Relaxed structures from a DFT study of Hf(HN(CH3)2)(N(CH3)2)2N adsorbed on Hf/N-terminated HfN(100)

They can include metastable forms and reference structures, such as a clean host or a free molecule. Learned potentials proposed many of the starting structures, and made any amorphous part.

A slab (C6H19Hf61N64), relaxed in rev-vdW-DF2 with the first 60 atoms held:
150
Lattice="13.205 0 0 -6.2141 11.6514 0 0 0 27.5" pbc="T T F"
N 0.01 0 6
Hf 8.166 0.388 6
N 3.117 0.777 6
Hf 11.273 1.165 6
N 6.224 1.554 6
Hf 1.175 1.942 6
N 9.331 2.33 6
Hf 4.282 2.719 6
N -0.767 3.107 6
Hf 7.389 3.495 6
N 2.34 3.884 6
Hf 10.496 4.272 6
N 5.447 4.661 6
Hf 0.398 5.049 6
N 8.554 5.437 6
Hf 3.505 5.826 6
N -1.544 6.214 6
Hf 6.613 6.603 6
N 1.563 6.991 6
Hf -3.485 7.379 6
N 4.671 7.768 6
Hf -0.378 8.156 6
N 7.778 8.544 6
Hf 2.729 8.933 6
N -2.32 9.321 6
Hf 5.836 9.71 6
N 0.787 10.098 6
Hf -4.262 10.486 6
N 3.894 10.875 6
Hf -1.155 11.263 6
Hf 0.01 0 8.265
N 8.166 0.388 8.265
Hf 3.117 0.777 8.265
N 11.273 1.165 8.265
Hf 6.224 1.554 8.265
N 1.175 1.942 8.265
Hf 9.331 2.33 8.265
N 4.282 2.719 8.265
Hf -0.767 3.107 8.265
N 7.389 3.495 8.265
Hf 2.34 3.884 8.265
N 10.496 4.272 8.265
Hf 5.447 4.661 8.265
N 0.398 5.049 8.265
Hf 8.554 5.437 8.265
N 3.505 5.826 8.265
Hf -1.544 6.214 8.265
N 6.613 6.603 8.265
Hf 1.563 6.991 8.265
N -3.485 7.379 8.265
Hf 4.671 7.768 8.265
N -0.378 8.156 8.265
Hf 7.778 8.544 8.265
N 2.729 8.933 8.265
Hf -2.32 9.321 8.265
N 5.836 9.71 8.265
Hf 0.787 10.098 8.265
N -4.262 10.486 8.265
Hf 3.894 10.875 8.265
N -1.155 11.263 8.265
Hf 8.182 0.398 10.529
Hf 1.14 1.938 10.524
Hf 4.282 2.719 10.526
Hf 7.406 3.482 10.537
Hf 10.51 4.239 10.523
Hf 0.386 5.027 10.522
Hf 3.506 5.827 10.52
Hf 6.608 6.6 10.527
Hf -3.485 7.379 10.527
Hf -0.378 8.158 10.52
Hf 2.734 8.943 10.533
Hf 5.837 9.729 10.529
Hf -4.281 10.494 10.537
Hf -1.155 11.258 10.527
N 0.009 0.003 10.565
N 3.107 0.78 10.572
Hf 11.279 1.176 10.642
N 6.225 1.551 10.559
N 9.334 2.331 10.563
N -0.765 3.109 10.587
N 2.333 3.877 10.573
N 5.452 4.656 10.565
N 8.562 5.429 10.572
N -1.546 6.204 10.572
N 1.559 6.983 10.572
N 4.673 7.774 10.563
N 7.774 8.544 10.559
N -2.327 9.323 10.565
N 0.791 10.103 10.562
N 3.902 10.889 10.596
Hf 3.132 0.773 12.709
Hf 6.211 1.546 12.709
Hf 2.366 3.89 12.71
Hf 5.448 4.658 12.715
Hf 8.545 5.446 12.711
Hf -1.55 6.24 12.71
Hf 1.57 7.002 12.714
Hf 4.673 7.746 12.716
Hf 7.778 8.528 12.708
Hf -2.323 9.32 12.715
Hf 0.766 10.09 12.716
N 8.14 0.376 12.808
N 1.205 1.945 12.778
Hf 9.284 2.333 12.841
N 7.372 3.5 12.841
N 10.486 4.3 12.773
N 0.415 5.077 12.803
N 5.837 9.682 12.806
N -4.25 10.475 12.844
Hf 3.846 10.798 12.784
Hf -6.179 11.611 12.847
N 11.273 1.167 12.911
N 4.277 2.717 12.861
N 3.502 5.822 12.856
N 6.609 6.596 12.866
N -3.485 7.373 12.863
N -0.38 8.151 12.856
N 2.719 8.916 12.869
N -1.159 11.257 12.866
Hf -0.732 3.164 13.042
N -0.896 2.891 15.026
Hf 11.319 1.277 15.098
N 9.283 2.308 15.203
N 6.983 11.585 15.183
H 8.157 0.525 15.447
H 1.282 1.595 15.408
H 7.162 2.022 15.386
H 8.32 4.215 15.372
H 10.135 4.233 15.405
H 7.749 9.598 15.436
H 5.957 9.74 15.385
H -4.11 11.631 15.529
C 8.129 1.585 15.742
C 9.239 3.685 15.72
C 6.877 10.233 15.73
C 1.184 0.563 15.767
H 9.193 3.703 16.829
H 6.887 10.233 16.845
H 1.13 0.595 16.88
H 8.089 1.651 16.85
H 4.332 10.462 17.297
H 12.279 0.439 17.526
N 11.313 0.78 17.455
H 9.38 0.035 17.852
H -1.32 2.757 17.913
C 4.209 11.351 17.929
C 11.209 1.986 18.304
H 10.181 2.367 18.255
H 4.417 11.084 18.981
H 11.45 1.76 19.358

A slab (C6H19Hf61N64), relaxed in rev-vdW-DF2 with the first 60 atoms held:
150
Lattice="13.205 0 0 -6.2141 11.6514 0 0 0 27.5" pbc="T T F"
N 0.01 0 6
Hf 8.166 0.388 6
N 3.117 0.777 6
Hf 11.273 1.165 6
N 6.224 1.554 6
Hf 1.175 1.942 6
N 9.331 2.33 6
Hf 4.282 2.719 6
N -0.767 3.107 6
Hf 7.389 3.495 6
N 2.34 3.884 6
Hf 10.496 4.272 6
N 5.447 4.661 6
Hf 0.398 5.049 6
N 8.554 5.437 6
Hf 3.505 5.826 6
N -1.544 6.214 6
Hf 6.613 6.603 6
N 1.563 6.991 6
Hf -3.485 7.379 6
N 4.671 7.768 6
Hf -0.378 8.156 6
N 7.778 8.544 6
Hf 2.729 8.933 6
N -2.32 9.321 6
Hf 5.836 9.71 6
N 0.787 10.098 6
Hf -4.262 10.486 6
N 3.894 10.875 6
Hf -1.155 11.263 6
Hf 0.01 0 8.265
N 8.166 0.388 8.265
Hf 3.117 0.777 8.265
N 11.273 1.165 8.265
Hf 6.224 1.554 8.265
N 1.175 1.942 8.265
Hf 9.331 2.33 8.265
N 4.282 2.719 8.265
Hf -0.767 3.107 8.265
N 7.389 3.495 8.265
Hf 2.34 3.884 8.265
N 10.496 4.272 8.265
Hf 5.447 4.661 8.265
N 0.398 5.049 8.265
Hf 8.554 5.437 8.265
N 3.505 5.826 8.265
Hf -1.544 6.214 8.265
N 6.613 6.603 8.265
Hf 1.563 6.991 8.265
N -3.485 7.379 8.265
Hf 4.671 7.768 8.265
N -0.378 8.156 8.265
Hf 7.778 8.544 8.265
N 2.729 8.933 8.265
Hf -2.32 9.321 8.265
N 5.836 9.71 8.265
Hf 0.787 10.098 8.265
N -4.262 10.486 8.265
Hf 3.894 10.875 8.265
N -1.155 11.263 8.265
Hf 8.161 0.391 10.532
Hf 11.273 1.162 10.526
Hf 1.209 1.958 10.526
Hf 7.372 3.493 10.528
Hf 10.494 4.274 10.525
Hf 0.418 5.037 10.517
Hf 3.507 5.788 10.526
Hf 6.602 6.581 10.536
Hf -3.486 7.38 10.524
Hf -0.38 8.157 10.525
Hf 2.732 8.934 10.527
Hf 5.836 9.709 10.527
Hf -4.248 10.505 10.535
Hf -1.162 11.28 10.528
N 0.021 0.01 10.572
N 3.119 0.782 10.563
N 6.213 1.56 10.595
N 9.328 2.333 10.565
Hf 4.273 2.725 10.645
N -0.758 3.105 10.575
N 2.335 3.886 10.588
N 5.444 4.657 10.56
N 8.55 5.435 10.559
N -1.537 6.21 10.57
N 1.569 6.984 10.574
N 4.667 7.753 10.572
N 7.777 8.545 10.57
N -2.321 9.326 10.558
N 0.783 10.1 10.566
N 3.896 10.874 10.558
Hf 9.348 2.331 12.717
Hf -0.793 3.101 12.711
Hf 8.569 5.435 12.71
Hf -1.552 6.219 12.712
Hf 1.556 7.017 12.71
Hf 4.673 7.782 12.713
Hf 7.783 8.541 12.712
Hf -2.312 9.309 12.708
Hf 0.795 10.083 12.717
Hf 3.891 10.876 12.716
Hf 6.987 11.642 12.711
Hf 3.118 0.734 12.847
Hf 6.306 1.506 12.78
N 1.149 1.931 12.776
N 7.417 3.496 12.81
Hf 5.487 4.679 12.841
N 0.368 5.067 12.809
N 3.502 5.854 12.772
N 6.624 6.617 12.836
N -4.269 10.471 12.84
N -1.143 11.239 12.808
N 8.187 0.376 12.872
N 11.283 1.161 12.861
N 4.285 2.719 12.909
N 10.499 4.274 12.865
N -3.488 7.381 12.856
N -0.379 8.152 12.865
N 2.736 8.926 12.862
N 5.841 9.706 12.856
Hf 2.279 3.92 13.045
N 2.56 3.752 15.027
Hf 4.194 2.795 15.095
N 3.165 0.727 15.182
N 5.501 4.668 15.201
H 1.246 1.586 15.407
H 7.338 3.632 15.445
H 7.506 5.42 15.374
H 3.838 5.958 15.404
H 5.444 6.805 15.361
H -2.79 10.263 15.434
H -1.276 11.232 15.386
H -4.936 11.425 15.523
C 6.861 4.58 15.736
C 4.889 5.903 15.715
C -2.321 11.234 15.729
C 1.816 0.72 15.765
H 6.869 4.662 16.844
H 4.925 5.946 16.823
H -2.33 11.228 16.844
H 1.848 0.771 16.878
H 6.067 0.989 17.267
N 4.455 2.352 17.448
H 3.769 1.592 17.523
H 6.513 2.618 17.827
C 5.758 1.825 17.907
H 3.013 3.815 17.922
H 4.7 4.288 18.243
C 3.981 3.462 18.301
H 5.713 1.486 18.957
H 3.889 3.15 19.357

A slab (C6H19Hf61N64), relaxed in rev-vdW-DF2 with the first 60 atoms held:
150
Lattice="13.205 0 0 -6.2141 11.6514 0 0 0 27.5" pbc="T T F"
N 0.01 0 6
Hf 8.166 0.388 6
N 3.117 0.777 6
Hf 11.273 1.165 6
N 6.224 1.554 6
Hf 1.175 1.942 6
N 9.331 2.33 6
Hf 4.282 2.719 6
N -0.767 3.107 6
Hf 7.389 3.495 6
N 2.34 3.884 6
Hf 10.496 4.272 6
N 5.447 4.661 6
Hf 0.398 5.049 6
N 8.554 5.437 6
Hf 3.505 5.826 6
N -1.544 6.214 6
Hf 6.613 6.603 6
N 1.563 6.991 6
Hf -3.485 7.379 6
N 4.671 7.768 6
Hf -0.378 8.156 6
N 7.778 8.544 6
Hf 2.729 8.933 6
N -2.32 9.321 6
Hf 5.836 9.71 6
N 0.787 10.098 6
Hf -4.262 10.486 6
N 3.894 10.875 6
Hf -1.155 11.263 6
Hf 0.01 0 8.265
N 8.166 0.388 8.265
Hf 3.117 0.777 8.265
N 11.273 1.165 8.265
Hf 6.224 1.554 8.265
N 1.175 1.942 8.265
Hf 9.331 2.33 8.265
N 4.282 2.719 8.265
Hf -0.767 3.107 8.265
N 7.389 3.495 8.265
Hf 2.34 3.884 8.265
N 10.496 4.272 8.265
Hf 5.447 4.661 8.265
N 0.398 5.049 8.265
Hf 8.554 5.437 8.265
N 3.505 5.826 8.265
Hf -1.544 6.214 8.265
N 6.613 6.603 8.265
Hf 1.563 6.991 8.265
N -3.485 7.379 8.265
Hf 4.671 7.768 8.265
N -0.378 8.156 8.265
Hf 7.778 8.544 8.265
N 2.729 8.933 8.265
Hf -2.32 9.321 8.265
N 5.836 9.71 8.265
Hf 0.787 10.098 8.265
N -4.262 10.486 8.265
Hf 3.894 10.875 8.265
N -1.155 11.263 8.265
Hf 8.169 0.387 10.524
Hf 11.28 1.175 10.529
Hf 1.183 1.972 10.521
Hf 4.26 2.727 10.517
Hf 7.39 3.489 10.524
Hf 10.514 4.282 10.53
Hf 3.474 5.804 10.527
Hf 6.611 6.602 10.524
N 1.568 6.99 10.549
Hf -3.47 7.365 10.532
Hf -0.375 8.128 10.538
Hf 2.72 8.918 10.532
Hf 5.835 9.71 10.524
Hf -4.266 10.481 10.523
Hf -1.152 11.259 10.527
N 0.015 0.01 10.574
N 3.115 0.777 10.569
N 6.217 1.555 10.571
N 9.337 2.333 10.566
N -0.755 3.121 10.599
N 2.334 3.884 10.606
N 5.439 4.658 10.57
Hf 0.406 5.053 10.626
N 8.555 5.435 10.556
N -1.54 6.209 10.583
N 4.662 7.756 10.568
N 7.781 8.539 10.56
N -2.317 9.314 10.557
N 0.785 10.088 10.558
N 3.894 10.871 10.564
Hf 3.124 0.742 12.708
Hf 6.232 1.543 12.714
Hf 9.315 2.321 12.718
Hf 5.471 4.661 12.706
Hf 8.536 5.423 12.707
Hf 4.693 7.778 12.71
Hf 7.777 8.539 12.71
Hf -2.325 9.331 12.702
Hf 0.784 10.118 12.704
Hf 3.897 10.879 12.712
Hf 7.001 11.628 12.719
N 1.178 1.901 12.774
N 4.305 2.696 12.812
Hf -0.807 3.054 12.784
N 10.47 4.261 12.794
N 3.532 5.819 12.769
Hf 1.591 7.042 12.817
N -3.513 7.387 12.84
N -0.387 8.167 12.827
N 2.747 8.952 12.827
N 8.169 0.383 12.862
N 11.276 1.158 12.866
N 7.386 3.484 12.863
N 0.404 5.082 12.894
Hf -1.625 6.232 12.871
N 6.604 6.598 12.861
N 5.834 9.706 12.858
N -4.267 10.481 12.86
N -1.151 11.261 12.867
Hf 2.395 3.819 13.094
N 2.06 3.987 15.04
Hf 0.5 5.108 15.098
N -1.763 6.168 15.183
N 1.7 7.001 15.152
H -1.584 8.293 15.289
H 0.203 8.503 15.274
H 10.706 4.186 15.394
H 9.428 5.44 15.378
H 3.509 5.911 15.363
H 3.693 7.719 15.414
H -3.214 7.666 15.63
H 1.867 9.079 15.565
C -2.729 5.215 15.715
C 3.058 6.846 15.706
C 1.159 8.239 15.733
C -2.13 7.465 15.766
H -0.674 2.187 16.44
H 1.055 2.394 16.811
H -2.785 5.252 16.829
H 3.04 6.845 16.815
H 1.016 8.16 16.832
H -1.924 7.515 16.857
N -0.118 4.102 17.137
C 0.038 2.629 17.151
H -1.092 4.326 17.368
H 1.806 4.545 17.858
C 0.762 4.743 18.139
H 0.591 5.831 18.147
H -0.141 2.22 18.162
H 0.578 4.35 19.154
